First-principles data

r2SCAN predicts that Zr₂CN [P6₃/mmc] has a computed band gap of 0.00 eV.

r2SCAN+D3(BJ) predicts that AlLuO₃ [P6̄m2] (remark: without LO-TO splitting) has a top optical phonon of 780 cm-1.

r2SCAN0 gives Ag₄Zn₂Si₂Se₃S₅ [P1] (+1.5% [100] uniaxial strain) a computed band gap of 3.49 eV.

PBEsol gives Zr₂NbTaN₄ [Pmm2] an energy of formation of -1.55 eV/atom.

r2SCAN gives NaScAg₂Cl₆ [R3] ((0001) in-plane biaxial strain of +1.5%) a volume of 24.2 Å³/atom.

LDA predicts that Ti₄Pt₄Si₃Ge [P4̄3m] has a computed band gap of 0.85 eV.

r2SCAN gives CdZnHg2STe3 [Amm2] (-2.4% biaxial strain in the (001) plane) an energy relative to the unstrained cell of 5.471 meV/atom and a mean in-plane stress, positive in tension of -1.198 GPa.

HSE06 gives BeZn₂STe₂ [P6₃mc] a computed smallest direct gap of 1.468 eV.

LDA (VWN) predicts that AuAlS₂ [I4̄2d] has a computed band gap of 0.68 eV.

PET-OMat-S (machine-learned potential) gives HfTiMoPd [P4mm] a shear modulus (Hill average) of 49.63 GPa, a Young's modulus (Hill average) of 134.4 GPa, an elastic constant C11 of 224.9 GPa, an elastic constant C12 of 136.1 GPa, an elastic constant C13 of 104.8 GPa and an elastic constant C33 of 240.9 GPa.

PBEsol predicts that CaAu₂ [Imma] has an electron-phonon coupling constant λ of 0.272 and an electrons' mean free path at 300 K of 14.36 nm.

PBEsol predicts that LiZrRuP [F4̄3m] has an energy of formation of -0.68 eV/atom.

r2SCAN+rVV10 gives CoB [P6₃/mmc] (lattice fixed to that of IrB) a density of states within about 0.2 eV of the Fermi level of 0.305 states/eV per atom, a mean Fermi velocity of 3.388 10⁵ m/s and a largest spin moment on one atom of 0.000 μB.

r2SCAN gives CsK₂Br₃ [I4/mmm] a density of 3.035 g/cm³, a mean distance to the nearest neighbour of 3.324 Å, a lattice constant a of 4.900 Å, a lattice constant c of 20.54 Å and a shortest distance from K to another atom of 3.257 Å.

RS-DDH gives AuC₂N₃ [Cmcm] a computed smallest direct gap of 3.473 eV.

mBEEF predicts that TaSi₃Ge₄ [R3m] (remark: doubtful: it includes the strain energy of another functional's geometry) has an energy of formation of 0.37 eV/atom.